[r²SCAN] monoclinic O7Y5 (C2/m), +4.5% [010] uniaxial strain: atomic volume = 14.0 Å³ per atom
[HSE] monoclinic Pb3S2Te (C2/c): atomic volume = 29.3 Å³ per atom
[GGA-PBEsol] tetragonal FePt2Zn (P4/mmm), (001) biaxial strain, ε = +1.2%: atomic volume = 13.8 Å³ per atom
[r²SCAN] rhombohedral Hg2Mg2Te5Zn (R3m): atomic volume = 33.4 Å³ per atom